We ran r²SCAN on La3Ir2O (C2/c) and found that its density is 9.51 g/cc, its signed distance to the hull of all other phases (positive above) is 104 meV/atom, its cohesive energy per atom is 6.29 eV atom⁻¹ and its total density of states (TDOS) at E_F is 0.43 per eV per atom.
When Zr2Cr4Si5 (Ibam) is calculated with r²SCAN, the density is 5.70 g/cc, the signed distance to the hull of all other phases (positive above) is 18 meV/atom, the cohesive energy per atom is 4.91 eV atom⁻¹ and the total density of states (TDOS) at E_F is 0.47 per eV per atom.
We ran r²SCAN on La4MnOS6 (P63mc) and found that its density is 5.06 g/cc, its signed distance to the hull of all other phases (positive above) is 15 meV/atom and its cohesive energy per atom is 5.77 eV atom⁻¹.
We ran r²SCAN+rVV10 on Cd4TeSeS2 (I-42m) and found that its density is 5.33 g/cc, its signed distance to the hull of all other phases (positive above) is 24 meV/atom and its cohesive energy per atom is 2.76 eV atom⁻¹.
When Nd3PS3 (R3c) (spin polarization neglected) is calculated with r²SCAN, the density is 5.77 g/cc.
We ran r²SCAN on Na8BeAl4Si7O24Cl2 (P-4) and found that its density is 2.29 g/cc, its signed distance to the hull of all other phases (positive above) is 60 meV/atom and its cohesive energy per atom is 5.65 eV atom⁻¹.
When Cs3Ag3P2 (R-3m) is calculated with r²SCAN+rVV10, the density is 5.30 g/cc, the signed distance to the hull of all other phases (positive above) is -41 meV/atom and the cohesive energy per atom is 2.78 eV atom⁻¹.
Measurements on Cu2HgSiS4 (wurtz-stannite, Pmn21) find a density of 5.218 g/cm³ (300 K, X-ray). When Cu2HgSiS4 (I-42m) is calculated with r²SCAN, the density is 5.23 g/cc, the signed distance to the hull of all other phases (positive above) is -2 meV/atom and the cohesive energy per atom is 3.59 eV atom⁻¹.